Calculated properties

| Formula | Symmetry | Case | Functional | Remark | Result | measured |
|---|---|---|---|---|---|---|
| TiTaSn4 | I4/mcm | neutral Sn-on-Ti antisite, 24-atom supercell, referenced to the pure elements | DFT (LDA) | doubtful: it includes the strain energy of another functional's geometry | formation energy 0.8 eV | - |
| Zr2PtPdGa2 | P-6m2 | (11-20) surface, 6.7 Å film | DFT-r2SCAN | - | DOS within ~0.2 eV of EF 0.785 states/eV per atom | - |
| NiAl2O4 | I41/amd | Mo substituting for Al, 1 in 8 | DFT-PBEsol | doubtful | energy of substitution 3.8 eV | - |
| Cu2Ag4Au2Al | Cm | - | PET-OMat-S (machine-learned potential) | - | formation energy -0.1 eV atom⁻¹ | - |
| MnFeBr4 | R-3m | Te substituting for Br (next to 3 Mn), site fraction 1/16 | r2SCAN+rVV10 | - | a-axis length 3.773 Å; unit-cell edge length c 37.96 Å; average nearest-neighbor distance at the 3-coordinate dopant site 2.734 Å; relative change in mean atomic volume 1.534 % | - |
| Ta3NbP4 | Pmm2 | neutral P monovacancy (site 1 of 4), 32-atom supercell | HSE12s | - | DOS within ~0.4 eV of EF 0.228 states/eV per atom | - |
| MoPt2-type WPt2 | - | (0 1 0) surface, 7.9 Å thin film | DFT-HSE06 | doubtful: it includes the strain energy of another functional's geometry | surface energy γ 3.2 J m-2 | - |
| LuHOS | P2_1/m | - | DFT-r2SCAN | - | formation energy -2.2 eV atom⁻¹ | - |
| Mg3MnO4 | Cmmm | Fe substituting for Mn, 1 in 8 | DFT-r2SCAN | - | total spin magnetic moment of the cell 1 μB; maximum spin magnetic moment on a single atom 4.342 μB | - |
| Sc5ZrRh4 | P4/mmm | (1 1 0) surface, 4.5 Å thin film | r2SCAN+SOC | - | workfunction 3.7 eV | - |
| CaAu2Zn2Ga2 | R-3m | Ag substituting for Zn, site fraction 1/8 | DFT (LDA) | doubtful: it includes the strain energy of another functional's geometry | energy of substitution 0.0 eV | - |
| MgCdZn2Te4 | P3m1 | (11-20) surface, 11.0 Å thin film | DFT (LDA) | - | calculated minimum vertical band gap 1.693 eV | - |
| cubic spinel zinc germanate | - | - | evGW0@r2SCAN | - | calculated band gap 4.0 eV | Zn2GeO4 (willemite, R-3): band gap 4.6 eV |
| La2OS2 | - | film, in (010) orientation,, thickness ≈ 8 Å, indices referred to the ordered cell, Te substituted for the outermost S | DFT (LDA) | - | VBM depth below vacuum 4.5 eV | - |
| CdInPSe | R3m | (11-20) surface, 8.4 Å thin film | DFT-r2SCAN | - | VBM depth below vacuum 5.7 eV | - |
| Cu2NiSn | P4/nmm | - | DFT-r2SCAN | - | a-axis length 3.885 Å; unit-cell edge length c 7.144 Å; volumetric mass density 9.377 g/cm^3; mean NN distance 2.607 Å; average bond length from Sn to its 12 closest atoms 2.676 Å | - |
| RhPt4 | R-3m | (10-11) surface, 4.8 Å film | r2SCAN+rVV10+SOC | - | workfunction 5.7 eV | - |
| Nb4InGaB2 | P-6m2 | neutral B monovacancy, 32-atom supercell, referenced to the pure elements | rev-vdW-DF2 | doubtful: it includes the strain energy of another functional's geometry | formation energy 3.1 eV | - |
| SnTeS4 | - | neutral Te monovacancy in a sheet, 36-atom supercell | DFT-PBEsol | - | workfunction 6.1 eV | - |
| MgCdZnTe3 | Imm2 | (0 1 0) surface, 11.2 Å thin film | HISS | - | VBM depth below vacuum 6.2 eV | - |
| LaRhAgGa2 | Cmme | Cu substituting for Ag, site fraction 1/6 | DFT-r2SCAN | - | DOS within ~0.4 eV of EF 0.493 states/eV per atom | - |
| Sc2MnRh3 | P-3m1 | (10-10) surface, 11.5 Å thin film | AM05 | - | magnetic moment per atom 0.7 Bohr magnetons per atom | - |
| Sr2Mn4Si3Ge | Amm2 | - | optB86b-vdW | - | DOS within ~0.4 eV of EF 0.884 states/eV per atom; spin polarization P close to the Fermi level -15.67 % | - |
| CaMnF6 | C2/m | (0 1 0) surface, 14.3 Å thin film | DFT-HSE06 | - | maximum spin magnetic moment on a single atom 2.648 μB | - |